Relaxed structures from a DFT study of the gas-phase reaction HfCpCl3 + Si(OCH3)(OSiH3)3 → Hf(CH3O)Cl3 + Si(OSiH3)3(cyclo[CHCHCHCHCH]); second reactant: a molecular model of a methoxy group, surface modeled: silica

They can include metastable forms and fragments. Learned potentials proposed many of the starting structures.

The reactants' complex (6 C, 3 Cl, 17 H, 1 Hf, 4 O and 4 Si atoms, singlet), relaxed in ωB97X-D3(BJ):
35
pbc="F F F"
Hf 2.187 0.328 -0.344
C 3.031 -0.414 -2.538
H 4.077 -0.714 -2.578
C 1.933 -1.258 -2.255
H 1.985 -2.325 -2.045
C 0.759 -0.46 -2.235
H -0.253 -0.818 -2.062
C 1.133 0.877 -2.53
H 0.466 1.736 -2.566
C 2.536 0.91 -2.705
H 3.139 1.8 -2.886
Cl 2.432 -1.786 0.836
Cl 1.595 2.646 0.116
Cl 4.462 0.838 0.099
C 0.61 0.427 2.316
H 1.69 0.618 2.38
H 0.071 1.31 2.679
H 0.376 -0.463 2.916
O 0.264 0.179 0.933
Si -1.329 0.036 0.467
O -1.555 -1.445 -0.12
Si -1.102 -2.979 0.312
H -0.083 -3.463 -0.646
H -2.312 -3.833 0.242
H -0.574 -2.966 1.697
O -1.627 1.123 -0.674
Si -1.91 2.757 -0.696
H -3.35 2.956 -0.998
H -1.092 3.362 -1.769
H -1.593 3.346 0.625
O -2.217 0.302 1.787
Si -3.221 -0.486 2.83
H -2.66 -0.362 4.197
H -3.305 -1.918 2.447
H -4.563 0.138 2.768
